## pristine molybdenum (110) substrate, surface Mo atom (bonded to 10 Mo, and to 2 C of the adsorbate; 0.2 Å above the adsorbate-free surface's top heavy atom) beside intact adsorbed HfCp(NMe2)3, 0.89 nm⁻² coverage
r2SCAN on r2SCAN+rVV10 geometries results
remark: partly dissociated, with a bond stretched by over 18%
ground-state Bader charge of Mo: 0.22 e
atoms-in-molecules (AIM) charge on Mo with the core vacancy present and its charge counted: -0.21 e